## amorphous Ga-Zn oxide (Ga:Zn = 5:1), O atom (bonded to 2 Ga and 2 Zn; 3.36 Å from the defect) at interstitial H (charge -1; as a hydroxyl; nearest metals Ga at 2.3 Å, Zn at 2.4 Å, Ga at 2.6 Å, Ga at 3.1 Å and Zn at 3.2 Å)
HSE06 on r2SCAN geometries results
remark: such values missed their lab check; a learned potential made the glass; metals trap two of the electrons
electric quadrupole coupling constant C_Q of the O-17 nucleus: 2.67 MHz

## a-InZnO (In:Zn = 1:2), O atom (bonded to 1 In and 3 Zn; 3.24 Å from the defect) at interstitial H (charge -1; as a hydroxyl; nearest metals In at 2.5 Å, In at 2.6 Å, In at 2.8 Å, In at 2.9 Å and In at 3.3 Å)
HSE06 on r2SCAN geometries results
remark: such values missed their lab check; a learned potential made the glass; metals trap two of the electrons, and in HSE06 such forms are almost never as stable as charge +1; includes a lasting rearrangement of the glass
electric quadrupole coupling constant C_Q of the O-17 nucleus: -3.14 MHz

## amorphous In-Ga-Zn oxide (In:Ga:Zn = 3:2:1), O atom (bonded to 2 In and 1 Zn; to 3 In and 1 Zn without the defect; 2.21 Å from the defect) at interstitial H (charge -1; as H on metal; nearest metals In at 1.8 Å, In at 2.2 Å, Zn at 2.8 Å, In at 3.2 Å and Ga at 3.4 Å)
LAK on r2SCAN geometries results
remark: such values missed their lab check; a learned potential made the glass; usually not the lowest form at this charge
electric quadrupole coupling constant C_Q of the O-17 nucleus: 5.19 MHz

## amorphous mixed oxide of indium, gallium and zinc in the atomic proportions 1:4:1, O atom (bonded to 3 Ga; 3.48 Å from the defect) at interstitial H (charge -1; as H on metal; nearest metals Ga at 1.6 Å, Zn at 1.8 Å, Ga at 2.8 Å, Ga at 2.9 Å and Ga at 3.0 Å)
r²SCAN results
remark: such values missed their lab check; a learned potential made the glass; usually not the lowest form at this charge
electric quadrupole coupling constant C_Q of the O-17 nucleus: 6.18 MHz
η (EFG): 0.38

## a-GaZnO (Ga:Zn = 2:1), O atom (bonded to 2 Ga and 1 Zn; 3.64 Å from the defect) at an O vacancy holding one H (charge +1; as H on metal; the missing O was bonded to 2 Ga and 1 Zn; nearest metals Ga at 1.7 Å, Zn at 1.8 Å, Ga at 3.0 Å, Zn at 3.3 Å and Ga at 3.5 Å)
LAK on r2SCAN geometries results
remark: such values missed their lab check; a learned potential made the glass
electric quadrupole coupling constant C_Q of the O-17 nucleus: 5.06 MHz

## amorphous In-Ga-Zn oxide (In:Ga:Zn = 1:3:6), O atom (bonded to 1 Ga and 2 Zn; to 1 Ga and 3 Zn without the defect; 3.26 Å from the defect) at interstitial H (charge -1; as H on metal; nearest metals Zn at 1.7 Å, Zn at 1.7 Å, Ga at 2.9 Å, Zn at 3.1 Å and Ga at 3.4 Å)
LAK on r2SCAN geometries results
remark: such values missed their lab check; a learned potential made the glass; usually not the lowest form at this charge
electric quadrupole coupling constant C_Q of the O-17 nucleus: 4.41 MHz

## amorphous mixed oxide of indium, gallium and zinc in the atomic proportions 2:3:1, O atom (bonded to 2 In and 1 Ga; 3.05 Å from the defect) at an O vacancy (charge +2; the missing O was bonded to 3 In; nearest metals In at 2.2 Å, In at 2.4 Å, In at 2.7 Å, Ga at 2.8 Å and Zn at 3.3 Å)
HSE06 on r2SCAN geometries results
remark: such values missed their lab check; a learned potential made the glass
electric quadrupole coupling constant C_Q of the O-17 nucleus: 6.69 MHz

## amorphous In-Ga oxide (In:Ga = 1:5), O atom (bonded to 3 Ga at 1.84 to 1.92 Å), defect-free, quenched sample 3
HSE06 on r2SCAN geometries results
remark: such values missed their lab check; a learned potential made the glass
electric quadrupole coupling constant C_Q of the O-17 nucleus: 7.33 MHz

## amorphous mixed oxide of indium, gallium and zinc in the atomic proportions 10:1:1, O atom (bonded to 3 In; 2.38 Å from the defect) at an O vacancy with one H 2.3 Å away (charge -1; as H on metal; the missing O was bonded to 3 In; the metals nearest to the vacant site are In at 1.5 Å, In at 1.9 Å, In at 2.3 Å, In at 3.1 Å and In at 3.5 Å)
HSE06 on r2SCAN geometries results
remark: such values missed their lab check; a learned potential made the glass; it may ionize in a larger cell; metals trap two of the electrons, and in HSE06 such forms are almost never as stable as charge +1
electric quadrupole coupling constant C_Q of the O-17 nucleus: 5.68 MHz

## a-InGaO (In:Ga = 1:2), O atom (bonded to 3 Ga; 1.90 Å from the defect) at an O vacancy holding one H (charge -1; as H on metal; the missing O was bonded to 1 In and 3 Ga; nearest metals Ga at 1.7 Å, Ga at 1.9 Å, Ga at 2.2 Å, In at 2.5 Å and Ga at 3.4 Å)
r²SCAN results
remark: such values missed their lab check; a learned potential made the glass; it may ionize in a larger cell; metals trap two of the electrons, and in HSE06 such forms are almost never as stable as charge +1
electric quadrupole coupling constant C_Q of the O-17 nucleus: 5.57 MHz
η (EFG): 0.37

## a-InZnO (In:Zn = 5:1), O atom (bonded to 3 In; to 4 In without the defect; 1.57 Å from the defect) at an O vacancy (charge +2; the missing O was bonded to 3 In and 1 Zn; nearest metals Zn at 1.3 Å, In at 2.3 Å, In at 2.4 Å, In at 2.9 Å and Zn at 3.2 Å)
r²SCAN results
remark: such values missed their lab check; a learned potential made the glass; includes a lasting rearrangement of the glass
electric quadrupole coupling constant C_Q of the O-17 nucleus: 4.97 MHz
η (EFG): 0.54

## a-GaZnO (Ga:Zn = 1:1), O atom (bonded to 2 Ga and 2 Zn; to 2 Ga and 1 Zn without the defect; 3.75 Å from the defect) at interstitial H (charge -1; as H on metal; nearest metals Ga at 1.5 Å, Zn at 2.1 Å, Ga at 2.7 Å, Zn at 2.9 Å and Ga at 3.1 Å)
LAK on r2SCAN geometries results
remark: such values missed their lab check; a learned potential made the glass; usually not the lowest form at this charge; includes a lasting rearrangement of the glass
electric quadrupole coupling constant C_Q of the O-17 nucleus: 2.87 MHz

## amorphous In-Zn oxide (In:Zn = 1:3), O atom (bonded to 1 In and 3 Zn; 3.43 Å from the defect) at interstitial H (charge -1; as a hydroxyl; nearest metals In at 2.4 Å, In at 2.5 Å, Zn at 2.6 Å, Zn at 2.8 Å and In at 3.0 Å)
HSE06 on r2SCAN geometries results
remark: such values missed their lab check; a learned potential made the glass; it may ionize in a larger cell; metals trap two of the electrons, and in HSE06 such forms are almost never as stable as charge +1
electric quadrupole coupling constant C_Q of the O-17 nucleus: 1.29 MHz

## amorphous mixed oxide of indium, gallium and zinc in the atomic proportions 2:1:3, O atom (bonded to 1 In and 4 Zn; 3.10 Å from the defect) at an O vacancy (charge 0; the missing O was bonded to 2 In and 1 Zn; nearest metals In at 2.0 Å, Zn at 2.3 Å, In at 2.6 Å, Zn at 2.6 Å and In at 3.0 Å)
r²SCAN results
remark: such values missed their lab check; a learned potential made the glass; it may ionize in a larger cell
electric quadrupole coupling constant C_Q of the O-17 nucleus: -1.73 MHz
η (EFG): 0.10

## a-InZnO (In:Zn = 2:1), O atom (neighbours Zn at 1.96 Å (which has 4 O), In at 2.10 Å (6 O), In at 2.22 Å (5 O); 2.36 Å from the defect) at an O vacancy with one H 4.4 Å away (charge -1; as H on metal; the missing O was bonded to 2 In and 2 Zn; the metals nearest to the vacant site are In at 1.8 Å, In at 2.0 Å, Zn at 2.2 Å, Zn at 3.2 Å and In at 3.5 Å)
HSE06 on r2SCAN geometries results
remark: such values missed their lab check; a learned potential made the glass; the structure isn't a minimum in HSE06; it may ionize in a larger cell; metals trap two of the electrons, and in HSE06 such forms are almost never as stable as charge +1
electric quadrupole coupling constant C_Q of the O-17 nucleus: 5.03 MHz
η (EFG): 0.55

## amorphous In-Ga-Zn oxide (In:Ga:Zn = 1:1:4), O atom (bonded to 1 Ga and 2 Zn; 3.09 Å from the defect) at interstitial H (charge -1; as H on metal; nearest metals Zn at 1.6 Å, Zn at 1.7 Å, Ga at 3.0 Å, Ga at 3.1 Å and Zn at 3.6 Å)
HSE06 on r2SCAN geometries results
remark: such values missed their lab check; a learned potential made the glass; usually not the lowest form at this charge
electric quadrupole coupling constant C_Q of the O-17 nucleus: 4.70 MHz